Calculations on Ba6SnGeO2 (space group Fm-3m) with vdW-DF3-opt1 (remark: doubtful: the cell and its end members may not have kept one structure) yield an alloy formation enthalpy from the Pm-3m parent compounds Ba3SnO and Ba3GeO of 2.431 meV per atom.